thallium tantalum telluride Tl3TaTe4 [I-43m, cubic] by r²SCAN+rVV10 → computed Eg 1.68 eV
pyrochlore La2Hf2O7 [Fd-3m, cubic] by DFT-HSE06 → computed Eg 6.00 eV; vs expt.: La2Hf2O7 (Fd-3m): band gap 5.6 eV (film, photoconductivity)
barium zirconium oxide Ba2Zr5O9 [P4/mmm, tetragonal] by DFT-r2SCAN → bulk modulus B0 163 GPa
CeNiCu intermetallic [C2/m, monoclinic] by DFT-r2SCAN → shear elastic modulus 24 GPa, modulus of elasticity in tension 64 GPa